1. zinc-blende AlAs [F-43m], O on As's site, charge +1, C3v symmetry: PBEsol at r2SCAN's lattice (remark: the structure may be metastable in r2SCAN) mean distance from O to 3 Al neighbours (for the defect's O, 64-site cell, one k-point) 1.931 Å